Simulation summary

Compound & Symmetry & measured & Method & Remark & Result \\
\hline
Sc17RuTaMo2O36 & P1 & - & r2SCAN meta-GGA & the magnetic order is undecided & largest atom-resolved magnetic moment 1.17 μB; magnetisation μ0M 0.04 T; ferromagnetic stabilization energy relative to the lowest competing magnetic order 0.0 meV per magnetic atom \\
rhombohedral NiNaAsO4 & R-3, No. 148 & - & r2SCAN+U & - & largest atom-resolved magnetic moment 1.71 μB; magnetisation μ0M 0.00 T; ferromagnetic stabilization energy relative to the lowest competing magnetic order -4 meV per magnetic atom \\
cubic Ti2O (dititanium oxide) & Fd-3m, No. 227 & - & r2SCAN meta-GGA & the magnetic order is undecided & largest atom-resolved magnetic moment 0.20 μB; magnetisation μ0M 0.00 T; magnitude of the spin polarisation of the Fermi-level density of states 0.00 %; ferromagnetic stabilization energy relative to the lowest competing magnetic order -3 meV per magnetic atom \\
monoclinic InSr4 & P2_1/c, No. 14 & - & r2SCAN meta-GGA & the magnetic order is undecided & largest atom-resolved magnetic moment 0.20 μB; magnetisation μ0M 0.04 T; magnitude of the spin polarisation of the Fermi-level density of states 32 % \\
tetragonal TaCu5Nd2Ba4O14 & P4/mmm, No. 123 & - & r2SCAN meta-GGA & 4f moments left out & largest atom-resolved magnetic moment 0.51 μB; magnetisation μ0M 0.00 T; magnitude of the spin polarisation of the Fermi-level density of states 0.00 %; ferromagnetic stabilization energy relative to the lowest competing magnetic order -66 meV per magnetic atom \\
orthorhombic BiMn3 & Cmcm, No. 63 & - & r2SCAN meta-GGA & - & largest atom-resolved magnetic moment 4.23 μB; magnetisation μ0M 0.00 T; magnitude of the spin polarisation of the Fermi-level density of states 0.00 %; ferromagnetic stabilization energy relative to the lowest competing magnetic order -107 meV per magnetic atom \\
MoO(PO4) & Cc & - & r2SCAN+U & - & largest atom-resolved magnetic moment 0.43 μB; magnetisation μ0M 0.00 T; ferromagnetic stabilization energy relative to the lowest competing magnetic order -6 meV per magnetic atom \\
trigonal AlMn2N3 & P3m1, No. 156 & - & r2SCAN+rVV10 & - & largest atom-resolved magnetic moment 2.92 μB; magnetisation μ0M 0.00 T; magnitude of the spin polarisation of the Fermi-level density of states 0.00 %; ferromagnetic stabilization energy relative to the lowest competing magnetic order -173.9 meV per magnetic atom \\
orthorhombic AlCo4Fe6Mn & Pmm2, No. 25 & - & r2SCAN meta-GGA & - & largest atom-resolved magnetic moment 3.37 μB; magnetisation μ0M 0.00 T; magnitude of the spin polarisation of the Fermi-level density of states 0.00 %; ferromagnetic stabilization energy relative to the lowest competing magnetic order -11 meV per magnetic atom \\
Co4Cr5O19 & P-1 & - & r2SCAN+U+rVV10 & - & largest atom-resolved magnetic moment 2.51 μB; magnetisation μ0M 0.00 T; ferromagnetic stabilization energy relative to the lowest competing magnetic order -8 meV per magnetic atom \\
tetragonal BiScNa & I4/mmm, No. 139 & - & r2SCAN+rVV10 & - & largest atom-resolved magnetic moment 0.54 μB; magnetisation μ0M 0.12 T; magnitude of the spin polarisation of the Fermi-level density of states 60 %; ferromagnetic stabilization energy relative to the lowest competing magnetic order 24 meV per magnetic atom \\
tetragonal MnAlGe (manganese aluminum germanide) & P4mm, No. 99 & MnAlGe (Cu2Sb type, P4/nmm): ordered moment 1.7 μB (for Mn, M(I) site); MnAlGe (tetragonal, P4/nmm): saturation magnetisation 0.369 T (single crystal, 298 K, magnetization curves) & r2SCAN meta-GGA & - & largest atom-resolved magnetic moment 2.59 μB; magnetisation μ0M 0.59 T; magnitude of the spin polarisation of the Fermi-level density of states 33 %; ferromagnetic stabilization energy relative to the lowest competing magnetic order 6 meV per magnetic atom \\
rhombohedral TcHg8Mg7Se8S8 & R3m, No. 160 & - & r2SCAN meta-GGA & - & largest atom-resolved magnetic moment 3.33 μB; magnetisation μ0M 0.00 T; ferromagnetic stabilization energy relative to the lowest competing magnetic order -9 meV per magnetic atom \\
Fe2TiAl & Fm-3m & Fe2TiAl (phase not stated): saturation moment per atom 0.0275 μB (4.2 K) & r2SCAN meta-GGA & - & largest atom-resolved magnetic moment 0.79 μB; magnetisation μ0M 0.23 T; magnitude of the spin polarisation of the Fermi-level density of states 93 %; ferromagnetic stabilization energy relative to the lowest competing magnetic order 27 meV per magnetic atom \\
tetragonal GaRh2Fe3 & P4/mmm, No. 123 & - & r2SCAN meta-GGA & - & largest atom-resolved magnetic moment 3.17 μB; magnetisation μ0M 1.46 T; magnitude of the spin polarisation of the Fermi-level density of states 43 %; ferromagnetic stabilization energy relative to the lowest competing magnetic order 30 meV per magnetic atom \\
monoclinic Pt2Co5 & C2/m, No. 12 & - & r2SCAN meta-GGA & - & largest atom-resolved magnetic moment 2.07 μB; magnetisation μ0M 1.40 T; magnitude of the spin polarisation of the Fermi-level density of states 66 %; ferromagnetic stabilization energy relative to the lowest competing magnetic order 88 meV per magnetic atom \\
Mn15FeV4N20 & P-4 & - & r2SCAN meta-GGA & - & largest atom-resolved magnetic moment 3.49 μB; magnetisation μ0M 0.34 T; magnitude of the spin polarisation of the Fermi-level density of states 97 % \\
triclinic Cu2LiKSi4O10F2 & P-1, No. 2 & - & r2SCAN+U & the magnetic order is undecided & largest atom-resolved magnetic moment 0.77 μB; magnetisation μ0M 0.00 T; ferromagnetic stabilization energy relative to the lowest competing magnetic order 0.0 meV per magnetic atom \\
orthorhombic MoLaO3 & Pnma, No. 62 & - & r2SCAN+U & - & largest atom-resolved magnetic moment 1.67 μB; magnetisation μ0M 0.00 T; ferromagnetic stabilization energy relative to the lowest competing magnetic order -89 meV per magnetic atom \\
KTi2Si4O12 & C2/m & - & r2SCAN meta-GGA & the magnetic order is undecided & largest atom-resolved magnetic moment 0.35 μB; magnetisation μ0M 0.00 T; ferromagnetic stabilization energy relative to the lowest competing magnetic order 0.0 meV per magnetic atom \\
tetragonal Fe2Ca3Te2O12 & I4_1/acd, No. 142 & - & r2SCAN meta-GGA & - & largest atom-resolved magnetic moment 3.63 μB; magnetisation μ0M 0.00 T; ferromagnetic stabilization energy relative to the lowest competing magnetic order -18 meV per magnetic atom \\
cubic V2Yb2O7 & Fd-3m, No. 227 & saturation moment per atom 0.487 μB (pyrochlore, 4.2 K, fields up to 1.5 T) & r2SCAN meta-GGA & the magnetic order is undecided & largest atom-resolved magnetic moment 0.82 μB; magnetisation μ0M 0.00 T; magnitude of the spin polarisation of the Fermi-level density of states 100 % \\
Y3Mn4Fe4ScO16 & P1 & - & r2SCAN meta-GGA & - & largest atom-resolved magnetic moment 3.84 μB; magnetisation μ0M 0.00 T; ferromagnetic stabilization energy relative to the lowest competing magnetic order -212 meV per magnetic atom \\
monoclinic NbSc22GdTe12Se24 & Pm, No. 6 & - & r2SCAN+rVV10 & - & largest atom-resolved magnetic moment 6.96 μB; magnetisation μ0M 0.00 T; ferromagnetic stabilization energy relative to the lowest competing magnetic order -5 meV per magnetic atom \\